CoCl2* + H* → CoCl* + HCl* on Si-terminated CoSi2(111) by rev-vdW-DF2 (remark: the saddle is only one stage's, and another may be higher; DFT didn't follow the whole path) => cobalt-chlorine distance in the activated complex (bond being broken) 2.92 angstrom, forming Cl-H bond distance at the TS 1.32 angstrom, imaginary frequency of the transition state (magnitude, rigid slab) 44 cm^-1, total net Bader charge of the adsorbed species in the TS geometry -0.59 e, zero-point vibrational energy correction to the forward reaction barrier -0.01 eV